Calculated properties

## trigonal ZnMg2O3 (space group P-3m1), (10-10) facet, slab thickness = 10.4 Å
PBEsol results
average nearest-neighbor distance ⟨dNN⟩: 1.988 Å
distance between the top and bottom atomic planes of the slab: 9.456 Å
min. internuclear distance: 1.873 Å

## Co2NiSi6 (space group Immm), (110) surface, 12.2 Å film
LDA results
average nearest-neighbor distance ⟨dNN⟩: 2.272 Å
distance between the top and bottom atomic planes of the slab: 10.51 Å
min. internuclear distance: 2.250 Å

## hexagonal TiO (space group P-62m), (10-10) facet, slab thickness = 7.3 Å
PBE results
average nearest-neighbor distance ⟨dNN⟩: 2.024 Å
distance between the top and bottom atomic planes of the slab: 5.359 Å
min. internuclear distance: 1.995 Å

## monoclinic SnTi2ZrS8 (space group P2), 2D slab, number of layers: 2
rev-vdW-DF2 results
average nearest-neighbor distance ⟨dNN⟩: 2.434 Å
vertical distance between the top and bottom atoms: 8.766 Å
average interlayer distance d: 5.788 Å

## monoclinic NiRuSi4 (space group C2/m), (100) facet, slab thickness = 12.5 Å
PBE results
average nearest-neighbor distance ⟨dNN⟩: 2.341 Å
distance between the top and bottom atomic planes of the slab: 10.82 Å
min. internuclear distance: 2.300 Å

## trigonal K2GeF6, (10-10) facet, slab thickness = 4.9 Å
PBEsol results
average nearest-neighbor distance ⟨dNN⟩: 2.013 Å
distance between the top and bottom atomic planes of the slab: 2.921 Å
min. internuclear distance: 1.804 Å

## InAl2P2As (space group P3m1), (11-20) surface, 6.0 Å film
PBEsol results
average nearest-neighbor distance ⟨dNN⟩: 2.394 Å
distance between the top and bottom atomic planes of the slab: 4.637 Å
min. internuclear distance: 2.332 Å

## tetragonal BiKS2 (space group P4/mmm), (110) facet, slab thickness = 8.9 Å
PBEsol results
average nearest-neighbor distance ⟨dNN⟩: 2.820 Å
distance between the top and bottom atomic planes of the slab: 6.843 Å
min. internuclear distance: 2.755 Å

## CaF2-type NiSi2, (111) facet, slab thickness = 15.6 Å
PBEsol results
average nearest-neighbor distance ⟨dNN⟩: 2.316 Å
distance between the top and bottom atomic planes of the slab: 13.79 Å
min. internuclear distance: 2.293 Å

## NaYS2 (space group R-3m), (11-20) surface, 8.0 Å film
r²SCAN results
average nearest-neighbor distance ⟨dNN⟩: 2.662 Å
distance between the top and bottom atomic planes of the slab: 6.052 Å
min. internuclear distance: 2.592 Å

## rhombohedral AlScO3 (space group R3c), (11-20) facet, slab thickness = 5.1 Å
PBE results
average nearest-neighbor distance ⟨dNN⟩: 1.877 Å
distance between the top and bottom atomic planes of the slab: 4.262 Å
min. internuclear distance: 1.788 Å

## full-Heusler SnCo2V, (110) facet, slab thickness = 4.3 Å
PBE results
remark: doubtful
average nearest-neighbor distance ⟨dNN⟩: 2.385 Å
distance between the top and bottom atomic planes of the slab: 2.914 Å
min. internuclear distance: 2.285 Å